alpha-cristobalite SiO2 (101) surface, single silanol coverage 4.9 /nm², reaction O-H* + O-WF5* → (O)2WF4* + HF (later ligand exchange; following O-H* + WF6 → O-WF5* + HF; the grafted W is bonded to one O of the surface), 1.63 nm² cell / transition-state theory on RPBE//r²SCAN+rVV10 (remark: r2SCAN+rVV10 missed its lab check on barriers) / log10 of the rate constant of crossing the barrier in s⁻¹ (100 °C) -13.5 / log10 of the rate constant of crossing the barrier in s⁻¹ (200 °C) -8.2 / log10 of the rate constant of crossing the barrier in s⁻¹ (300 °C) -4.8 / log10 of the rate constant of crossing the barrier in s⁻¹ (400 °C) -2.4